1. Ag1 Au1 Pt2 (space group P2/m): PBEsol lowest optical phonon frequency at Γ (imaginary shown as negative) 71.04 cm⁻¹